We ran r2SCAN+rVV10 on ordered Hf0.5Ti0.5N (C2/m, #12) (same cell size and shape as HfZrN2) and found that its theoretical energy band gap is 0.00 eV.
When WNbC2 (P4/mmm, #123) is calculated with PBEsol, the ρ_calc is 11.78 g/cm³, the mean nearest-neighbour (NN) spacing is 2.191 Å, the a-axis lattice constant is 3.110 Å, the c is 4.383 Å and the average distance from the W site to its 6 nearest neighbors is 2.196 Å.